Calculated properties

formula & case & functional & remark & result \\
\hline
a-Si$_3$N$_4$ with 4.3 NH$_2$/nm² and 4.3 NH/nm² & reaction [C6H4N3]* + MoO2Cl2 → Cl* + [C6H4N3]MoO2Cl at a full inhibitor layer of benzotriazole (bound by benzotriazole + NH2* → C6H4N3* + NH3; 3.4 per nm²), 1.16 nm² cell & r²SCAN+rVV10 & an unconfirmed saddle; one patch of a glass that a learned potential made; the slab has a lower form & reacting Mo···N separation at the transition state 3.01 Å; reacting Cl···Si separation at the transition state 2.20 Å; reacting Mo···Cl separation at the transition state 2.78 Å; reacting N···Si separation at the transition state 2.63 Å \\
a-Al$_2$O$_3$ (7.2 OH/nm²) & reaction [C2H2N3]* + Mo(CO)6 → [C2H2N3]Mo(CO)5* + CO at a full inhibitor layer of 1,2,4-triazole (bound by triazole + OH* → C2H2N3* + H2O; 2.7 per nm²), less one molecule per cell,, 1.11 nm² cell & r²SCAN+rVV10 & an unconfirmed saddle; one patch of a glass that a learned potential made; the slab has a lower form & reacting Mo···N separation at the transition state 2.80 Å; reacting Mo···C separation at the transition state 2.71 Å \\